First-principles data

Formula  Space group  System  Method  Result
ScGa2YN4  Pmm2  -  MVS  median photon energy of the optical transitions 6.504 eV
Mg2InSbO6  #146  -  DFT (r2SCAN)  median photon energy of the optical transitions 9.836 eV
SrAg2SnS3Se  #1  -  GW (G₀W₀@r²SCAN)  median photon energy of the optical transitions 6.055 eV
ZrSe3  #11  +2% biaxial strain parallel to (001)  rev-vdW-DF2  median photon energy of the optical transitions 3.565 eV; energy difference ΔE with respect to the unstrained lattice 6.667 meV/atom; mean biaxial stress (tension positive) 2.216 GPa
tetragonal SrSnO3  -  ε = -3.6% along [110], all other strain components zero  DFT (PBEsol)  median photon energy of the optical transitions 8.750 eV; energy difference ΔE with respect to the unstrained lattice 15.68 meV/atom; uniaxial stress σ (positive in tension) -10.54 GPa
YSeCl  #59  -  MS1  median photon energy of the optical transitions 6.794 eV
AgH4WNO4  #82  -  TASK  median photon energy of the optical transitions 10.19 eV
cinnabar HgTe  -  -2.4% [0001] uniaxial strain  HSE06+BSE  median photon energy of the optical transitions 3.040 eV
Sr2Ca2Bi2Se  I4/mmm  at 4 GPa  DFT (PBEsol)  median photon energy of the optical transitions 2.614 eV
AlSe  #58  -  DFT (PBEsol)  median photon energy of the optical transitions 4.684 eV
SiCl4  #217  -  DFT-LDA  median photon energy of the optical transitions 10.04 eV; directionally averaged hole effective mass (harmonic mean) 2.873 m_e
KMgBiCl6  #149  at 3 gigapascals  DFT (r2SCAN)  median photon energy of the optical transitions 9.105 eV
Al4CO4  #36  +0.5% [100] uniaxial strain  v2-sregTM  median photon energy of the optical transitions 9.092 eV
SrCuSeF  #129  biaxially strained by +1.5% in the (001) plane, cell otherwise fixed  DFT (r2SCAN)  median photon energy of the optical transitions 5.956 eV; energy difference ΔE with respect to the unstrained lattice 3.489 meV/atom; mean biaxial stress (tension positive) 2.233 GPa
K2NiF4-type Ba2SnO4  -  +2% [110] uniaxial strain  DFT (r2SCAN)  median photon energy of the optical transitions 8.912 eV; energy difference ΔE with respect to the unstrained lattice 2.944 meV/atom; uniaxial stress σ (positive in tension) 3.066 GPa
Li2CuSbS4  #7  biaxially strained by +2% in the (001) plane, cell otherwise fixed  DFT (r2SCAN)  median photon energy of the optical transitions 4.857 eV; energy difference ΔE with respect to the unstrained lattice 4.739 meV/atom; mean biaxial stress (tension positive) 1.871 GPa
PbZrO3  R-3c  +4.5% shear strain between [1-100] and [0001]  HSE06+BSE  median photon energy of the optical transitions 5.955 eV
Rn  Fm-3m  -  DFT-LDA  median photon energy of the optical transitions 8.939 eV
Sr2LaTaO6  #148  -  DFT (r2SCAN)  median photon energy of the optical transitions 8.614 eV
PbTiGeO5  C2/c  at 4 GPa  DFT (r2SCAN)  median photon energy of the optical transitions 6.718 eV
MgZnSiO4  Cm  -  DFT (r2SCAN)  median photon energy of the optical transitions 11.77 eV
K2AuAgTe2  C2/m  -  DFT (PBEsol)  median photon energy of the optical transitions 3.745 eV; directionally averaged hole effective mass (harmonic mean) 0.693 m_e
Te2O3F2  P-1  -  r²SCAN+D3(BJ)  median photon energy of the optical transitions 7.403 eV
RaPtCl6  #166  +0.75% biaxial strain parallel to (0001)  DFT (r2SCAN)  median photon energy of the optical transitions 6.219 eV; energy difference ΔE with respect to the unstrained lattice 0.116 meV/atom; mean biaxial stress (tension positive) 0.262 GPa